low-density amorphous InGaZnO4 (5.24 g/cm³), Zn atom (bonded to 3 O; 3.97 Å from the defect) at an O vacancy holding two H (charge 0; as two H on metals; the missing O was bonded to 2 Ga and 1 Zn; nearest metals Zn at 1.7 Å, Ga at 2.0 Å, Ga at 2.7 Å, Zn at 2.8 Å and Zn at 3.5 Å)
functional: HSE06 on r²SCAN geometries
remark: such values missed their lab check; a learned potential made the glass; includes a lasting rearrangement of the glass
C_Q(⁶⁷Zn): 54.5 MHz